First-principles data

wurtzite ZnO, carbon-on-oxygen substitution, total spin moment of 3 μB in the +1 charge state and 2 μB in the 0 charge state by DD-r²SCAN (remark: one charge is never the lowest (negative U)) -> transition level above valence band (+1/0) 1.82 eV, transition level below conduction band (+1/0) 1.53 eV
hydroxylated rutile SnO2(110), with 4.7 terminal OH and 4.7 bridging OH per nm², ordered monolayer of the aminosilane C10H17NSi (O-H* + R-SiMe2(NMe2) → O-SiMe2R* + HNMe2, R = phenyl) by BEEF-vdW on rev-vdW-DF2 geometries (remark: this kind of calculation missed its lab check; sensitive to the slab's thickness) -> packing density with the lowest energy per molecule (out of 2.33 and 3.11) 2.33 molecules/nm²
wurtzite AlN (P6_3mc), pair made of a magnesium-on-aluminum substitution and a zinc-on-aluminum substitution, charge +1, spin 3/2, about C1 symmetry, nucleus: N with 3 Al at 1.89 to 1.92 Å and 1 Zn at 2.07 Å, 6.12 Å from the atom with the most spin by HSE06 (remark: the ground state is unsure) -> isotropic ¹⁴N hyperfine coupling a 4.87 MHz, axial ¹⁴N hyperfine coupling b (A∥ = a + 2b) 8.04 MHz, quadrupole coupling eQVzz/h of ¹⁴N 4.69 MHz, field-gradient asymmetry η 0.07, net spin on the atom (in its Voronoi cell) 0.510 electrons, net s spin on the atom (in its PAW sphere) 0.012 electrons
ZnTe (F-43m), N on Te's site, charge -1, no free-carrier scattering, 1e20 defects/cm³ by HSE06 (partly with r²SCAN force constants) + T-matrix and Boltzmann transport (remark: the same calculation in r2SCAN missed its lab check on dopants that give free carriers) -> mean phonon-defect scattering rate from the mass change alone (0.5 THz) 0.067 ns⁻¹, mean phonon-defect scattering rate from the mass change alone (1 THz) 1.2 ns⁻¹, mean phonon-defect scattering rate from the mass change alone (1.5 THz) 8.3 ns⁻¹, mean phonon-defect scattering rate from the mass change alone (2 THz) 32 ns⁻¹
F-covered monoclinic HfO2(-111), 18.3 F atoms/nm², ligand transfer F* + TiCl4 → Cl* + TiFCl3, which hands Cl to a top Hf atom (originally bonded to 5 F and 3 O; already with 2 Cl in place of as many F; already 2.8 Å from its original site), A = 1.31 nm² per surface cell by rev-vdW-DF2//r²SCAN+rVV10 (remark: r2SCAN+rVV10 missed its lab check on barriers; a higher saddle may lie on the way; a lower path may exist; the barrier may be largely the molecule's release from another site; the starting surface has a lower form; the surface is metastable, as it has a lower form) -> transition-state energy (relative to the separated reactants) 0.69 eV, reverse barrier (from an intermediate) 0.00 eV
CdF2 (111), reaction Cd* + 2 F* + 2 pyridine(g) → Cd vacancy + CdF2(py)2(g) (py = pyridine) at a top Cd atom (originally bonded to 7 F), A = 1.50 nm² per surface cell by ωB97M-V//r²SCAN+rVV10 (remark: not checked against measurements) -> overall reaction energy per atom removed 2.86 eV
amorphous oxide of In and Ga in the atomic ratio 1:5, O atom (bonded to 3 Ga; 3.76 Å from the defect) at an O vacancy (charge 0; the missing O was bonded to 4 Ga; nearest metals Ga at 1.9 Å, Ga at 1.9 Å, Ga at 2.4 Å, Ga at 2.8 Å and Ga at 3.1 Å) by HSE06 on r²SCAN geometries (remark: such values missed their lab check; a learned potential made the glass; includes a lasting rearrangement of the glass) -> quadrupole coupling C_Q of ¹⁷O 4.60 MHz
MoP (P-6m2), vacancy-mediated migration of cadmium, substituting for Mo, as a complex with a vacant Mo site by RPBE on r²SCAN geometries (remark: not checked against measurements; a structure wasn't relaxed in its final electronic state; a saddle isn't fully relaxed; activation energies built on it missed their lab check) -> migration barrier (within the (001) plane) 3.76 eV, upper bound on the migration barrier (in all three dimensions) 5.26 eV, top of the highest hop in which the guest moves (above the lowest guest-vacancy pair) 0.54 eV